{"compound": "SnPt2SSe5", "space_group": "Cm", "system": "two-dimensional crystal, 1-layer", "method": "PBE+D3(BJ)", "mean distance to the nearest neighbour [Å]": 2.501, "height between the outermost atoms [Å]": 3.057, "lattice constant a [Å]": 3.715, "lattice constant b [Å]": 19.20}
{"compound": "barium carbonate", "space_group": "Pnma", "system": "(001) facet, 4.4 Å thick", "method": "LDA", "ionization potential [eV]": 4.80}
{"compound": "Ga4AlSb5", "space_group": "Imm2", "system": "(100) facet, 6.6 Å thick", "method": "PBE", "ionization potential [eV]": 4.67}
{"compound": "Fe2AsCl", "space_group": "P4mm", "system": "two-dimensional crystal, 1-layer", "method": "PBE+D3(BJ)", "net magnetic moment [μB per atom]": 1.20}
{"compound": "Bi2Sb2SeTe5", "system": "two-dimensional crystal", "method": "PW91", "remark": "doubtful", "electron affinity [eV]": 4.28}
{"compound": "cristobalite-type germanium oxide", "space_group": "P41212", "system": "(001) facet, 5.5 Å thick", "method": "revPBE", "electron affinity [eV]": 5.37}
{"compound": "HfZrC2", "space_group": "R-3m", "system": "(10-10) facet, 5.7 Å thick", "method": "PBE", "remark": "doubtful: it includes the strain energy of another functional's geometry", "surface energy [J/m²]": 3.80}
{"compound": "iron sesquisulfide", "space_group": "R-3c", "system": "(0001) facet, 9.1 Å thick", "method": "PBE", "remark": "doubtful", "surface energy [J/m²]": 1.21}
{"compound": "LiFe6Si2Ge2", "space_group": "R3m", "method": "PBEsol", "formation energy [eV per atom]": -0.31}
{"compound": "GaAl5Sb6", "space_group": "Pm", "system": "neutral V_Sb center (site 4 of 6), relative to the pure elements, supercell of 24 atoms", "method": "PBE+D3(BJ)", "remark": "doubtful: it includes the strain energy of another functional's geometry", "formation energy [eV]": 3.31}
{"compound": "ω-titanium", "system": "(0001) facet, 7.5 Å thick", "method": "PBEsol", "remark": "doubtful: it includes the strain energy of another functional's geometry", "surface energy [J/m²]": 2.64, "expt.": "Ti (phase not stated): mean surface energy = 1.7 J/m² (high temperature, printed temperature unit doubtful)"}
{"compound": "rutile-type silicon dioxide", "system": "neutral V_O center, 24-atom simulation cell, O-rich chemical potentials", "method": "SevenNet-l3i5 (machine-learned potential)", "formation energy [eV]": 6.30}
{"compound": "MgCo3O4", "space_group": "C2/m", "method": "PBEsol", "remark": "not the ground state", "shortest distance between two atoms [Å]": 2.006}
{"compound": "Ta2Nb2C3", "space_group": "R3m", "system": "(11-20) facet, 7.8 Å thick", "method": "r2SCAN", "density of states within about 0.2 eV of the Fermi level [states/eV per atom]": 0.580}
{"compound": "MoOS", "space_group": "Cmmm", "system": "(100) facet, 6.9 Å thick", "method": "PBE", "mean distance to the nearest neighbour [Å]": 2.030, "distance between the film's outermost nuclei [Å]": 6.528, "shortest distance between two atoms [Å]": 1.850}
{"compound": "zincblende aluminium phosphide", "system": "neutral P_Al center, 54-atom simulation cell, P-rich chemical potentials", "method": "MACE-MPA-0 (machine-learned potential)", "formation energy [eV]": 1.55}
{"compound": "WGeSi", "space_group": "I4mm", "system": "neutral V_Ge center, -1% biaxial strain in the (001) plane, 27-atom supercell", "method": "PBE", "mean outward shift of the defect site's first shell of neighbours [Å]": -0.037, "largest shift of a host atom [Å]": 0.224}
{"compound": "AlBN2", "system": "two-dimensional crystal", "method": "PBEsol", "electron affinity [eV]": 1.54}
{"compound": "magnesium metasilicate", "space_group": "C2/m", "system": "(100) facet, 15.5 Å thick", "method": "PBEsol", "theoretical band gap [eV]": 3.26, "expt.": "bulk MgSiO3 (enstatite, Pbca): band gap = 8.8 eV (300 K, normal-incidence specular reflectance)"}
{"compound": "PdBiSb", "space_group": "P-1", "method": "LDA", "density of states within about 0.2 eV of the Fermi level [states/eV per atom]": 0.414}
{"compound": "PdTaNbS6", "system": "two-dimensional crystal", "method": "PBE", "density of states within about 0.4 eV of the Fermi level [states/eV per atom]": 0.153, "energy of mixing from PdNb2S6 and PdTa2S6 as such sheets [meV/atom]": 0.035}
{"compound": "magnesium metatitanate", "system": "N_O center in a sheet, 1 of 18 replaced", "method": "WC", "remark": "doubtful", "ionization potential [eV]": 4.52}
{"compound": "rhombohedral graphite (C)", "space_group": "R-3m", "system": "B substituting for C, 1 in 32", "method": "rev-vdW-DF2", "lattice constant a [Å]": 2.478, "lattice constant c [Å]": 9.881, "mean distance from the doped site to its 3 nearest neighbours [Å]": 1.492, "change in volume per atom [%]": 0.034}
{"compound": "InGa3O6", "space_group": "Cm", "system": "neutral Ga vacancy (site 1 of 3), 30-atom cell", "method": "PBE", "mean outward shift of the defect site's first shell of neighbours [Å]": 0.309, "largest shift of a host atom [Å]": 0.773}